crystal	symmetry	case	functional	remark	result
EuAgTeF	P4/nmm	-1.5% uniaxial strain parallel to [110]	MACE-MPA-0 (machine-learned potential)	-	volume 23 Å³ per atom
PdAuAgSn2	P3m1	-	PET-OMat-S (machine-learned potential)	-	energy of formation -0.2 eV per atom
spinel CdAl2O4	-	under 4 GPa pressure	optB88-vdW	doubtful	hole mass (harmonic mean over directions) 0.752 m_e
CaLaFe4Si4	P4/mmm	on the lattice of CaLaFe4Ge4	PBEsol+SOC	-	calculated band gap 0.0 eV
CuCNTe	P6_3mc	-	DFT (r2SCAN)	-	volume 23 Å³ per atom
Ni12AlSb3	P4/mmm	-	DFT (r2SCAN)	-	bulk modulus 192 GPa
CaLa3Pt2Si2	P-1	-	DFT (r2SCAN)	-	calculated band gap 0.0 eV
SrAuIn	Pnma	(001) plane strained biaxially by +1.5%	hybrid DFT (HSE06)	-	volume 27 Å³ per atom